Simulation summary

At the r2SCAN meta-GGA level, La5In4Ga in P4/mmm shows a formation energy of -0.63 eV/atom.

According to r2SCAN meta-GGA, FeCoNiIr in Pmmm, orthorhombic has a plasma frequency of 6.15 eV, a rms Fermi velocity of 4.61 ×10⁵ m/s, a resistivity times mean free path of 6.82 ×10⁻¹⁶ Ω m², a lowest plasma frequency of 6.01 eV, a highest plasma frequency of 6.30 eV and a resistivity times mean free path along best axis of 6.41 ×10⁻¹⁶ Ω m².

At the r2SCAN meta-GGA level, Ba2PmBiO6 in C2/m, monoclinic (remark: 4f levels left out) shows a computed least direct gap of 2.63 eV, a computed band gap with spin-orbit coupling of 2.60 eV and a computed least direct gap with spin-orbit coupling of 2.66 eV.

At the r2SCAN meta-GGA level, stannite Cu2ZnGeS4 in I-42m, tetragonal shows a hole mass (in the ab plane) of 0.76 m_e and a hole mass (along c) of 0.84 m_e.